PBEsol+DMFT run on NaLuRuH6 (space group F-43m, no. 216) finished: max. long-lived d moment (PM state) = 0.000 μ_B, max. d-shell μ_inst = 1.279 μ_B
PET-OMat-S+D3(BJ) (machine-learned potential) run on TeS2 (space group P-3m1), -3% biaxial strain in the (0001) plane finished: energy difference ΔE with respect to the unstrained lattice = 17.62 meV atom⁻¹, direction-averaged in-plane stress σ_ip (positive for tension) = -3.849 GPa
revTPSS run on Li2ScO6I (space group R-3, no. 148), at 8 GPa finished: average volume per atom = 10.1 Å3/atom
HSE12s run on B31 nickel monosilicide, +4.5% biaxial (001) strain at constant perpendicular cell length (remark: doubtful: it relaxed to a cell whose proportions differ from the given one's by over 8%) finished: electronic DOS in a window of about ±0.2 eV centered on the Fermi energy = 0.206 states/eV per atom, energy difference ΔE with respect to the unstrained lattice = 57.44 meV atom⁻¹, direction-averaged in-plane stress σ_ip (positive for tension) = 15.57 GPa
HSE06 hybrid DFT run on SrPb4S5 (space group Immm, no. 71) (remark: doubtful) finished: CBM effective mass = 0.41 m₀
r2SCAN meta-GGA run on BaYTe2F (space group P4/mmm, no. 123) (remark: without LO-TO splitting) finished: maximum zone-center phonon frequency (no LO-TO splitting) = 383 cm⁻¹
r2SCAN meta-GGA run on SrAg2Se2 (space group P-3m1, no. 164), same cell size and shape as SrAg2S2 finished: mean nearest-neighbour (NN) spacing = 2.728 angstrom, mean distance d_avg of the 7 nearest atoms from the Se site = 2.805 angstrom
HSE12 run on Ba5In (space group P4/mmm, no. 123), +2.4% (100) biaxial strain finished: average volume per atom = 61.1 Å3/atom
DFT-LDA run on SbNO (space group I212121) finished: calculated band gap = 1.11 eV
optB88-vdW run on H2HgF4 (space group C2/m) finished: B_0 = 37 GPa
r2SCAN meta-GGA run on Y4Hf3ZrP4 (space group C2/m, no. 12) finished: lowest optical phonon frequency at Γ (imaginary shown as negative) = 31.41 cm⁻¹
SCAN run on HgPdAu6 (space group I4/mmm) (remark: doubtful) finished: electronic DOS in a window of about ±0.2 eV centered on the Fermi energy = 0.313 states/eV per atom
BLYP run on PbPtS3Se (space group C2/m, no. 12), same cell size and shape as SnPtS3Se (remark: doubtful: the gap is so narrow that the bands may be crossed or inverted) finished: calculated direct band gap = 0.048 eV
r2SCAN meta-GGA run on ordered Cd0.25Zn0.75Se (space group R3m, no. 160), at 3 GPa finished: lowest optical phonon frequency at Γ (imaginary shown as negative) = 29.52 cm⁻¹
r2SCAN meta-GGA run on Ti2AgAl3 (space group Cmmm, no. 65), -1.5% (010) biaxial strain finished: unit-cell parameter a = 3.894 angstrom, length of lattice vector b = 12.55 angstrom, length of lattice vector c = 3.863 angstrom, volumetric mass density = 5.005 g/cm^3, mean nearest-neighbour (NN) spacing = 2.743 angstrom, shortest Ag–neighbor distance in the first coordination shell = 2.743 angstrom
r2SCAN meta-GGA run on Y3LuZn2In2 (space group I4mm, no. 107) finished: heat of formation = -0.51 eV per atom
PET-OMat-S (machine-learned potential) run on SrLa (space group P-6m2, no. 187) finished: average volume per atom = 44.4 Å3/atom
r2SCAN meta-GGA run on 3R-ScCuO2, -2.4% strain along the [1-100] axis, no transverse cell relaxation finished: mean nearest-neighbour (NN) spacing = 1.883 angstrom, shortest O–neighbor distance in the first coordination shell = 1.815 angstrom, first-shell O bond distance (max.) = 1.815 angstrom
HSE06 hybrid DFT run on Na3Au2Br (space group P4/mmm) (remark: doubtful: it includes the strain energy of another functional's geometry) finished: heat of formation = -0.63 eV per atom
HSE06 hybrid DFT run on NiCu4 (space group I4/m, no. 87), same cell size and shape as TiCu4 finished: electronic DOS in a window of about ±0.2 eV centered on the Fermi energy = 0.306 states/eV per atom
HSEsol run on SnGe2C (space group R3m, no. 160), at 6 GPa finished: calculated band gap = 0.00 eV
r2SCAN meta-GGA run on CrW2 (space group C2/m) finished: average volume per atom = 14.5 Å3/atom
r2SCAN meta-GGA run on rhodium diarsenide (space group P21/c, no. 14) finished: G_Hill = 91.86 GPa, Young's modulus (Voigt–Reuss–Hill average) = 228.2 GPa, ν_H = 0.242, polycrystalline P-wave velocity = 5.807 km/s, isotropic aggregate V_S = 3.387 km/s
DFT (PBEsol) run on BaLa3 (space group P4/mmm, no. 123) finished: B_0 = 21 GPa
r2SCAN meta-GGA run on Y2In (space group P63/mmc, no. 194) (remark: without LO-TO splitting) finished: maximum zone-center phonon frequency (no LO-TO splitting) = 168 cm⁻¹
PET-OMat-S (machine-learned potential) run on AuGaSe2 (space group I-42d, no. 122) finished: heat of formation = -0.33 eV per atom
r2SCAN meta-GGA run on scheelite calcium tungstate, shear strain of +1.5% between the [001] and [110] directions finished: mean nearest-neighbour (NN) spacing = 1.894 angstrom, shortest Ca–neighbor distance in the first coordination shell = 2.421 angstrom, first-shell Ca bond distance (max.) = 2.484 angstrom
SOGGA run on Sc2FeRuIn2 (space group Amm2, no. 38), +3.6% [100] uniaxial strain finished: energy difference ΔE with respect to the unstrained lattice = 11.25 meV atom⁻¹, uniaxial stress (tension positive) = 5.911 GPa
r2SCAN+SOC run on CaGeP2 (space group I-42d, no. 122) finished: average volume per atom = 23.0 Å3/atom
r2SCAN meta-GGA run on α-quartz SiO2 (space group P3221) finished: unit-cell parameter a = 4.925 angstrom, length of lattice vector c = 5.423 angstrom, volumetric mass density = 2.627 g/cm^3, mean nearest-neighbour (NN) spacing = 1.612 angstrom, shortest O–neighbor distance in the first coordination shell = 1.612 angstrom, first-shell O bond distance (max.) = 1.617 angstrom [observed: a = 4.913, c = 5.405 Å (low quartz (α quartz)), density 2.65 g/cm³ (β-quartz (low-temperature, trigonal), 298 K)]
r2SCAN meta-GGA run on ordered AlAs0.2Sb0.8 (space group R3m, no. 160) (remark: doubtful: two programs disagree under PBEsol) finished: length of lattice vector c = 52.69 angstrom
r2SCAN meta-GGA run on niobium, +2% (001) biaxial strain finished: calculated band gap = 0.00 eV [observed: unstrained Nb (Im-3m): band gap 0 eV (a metal, no gap)]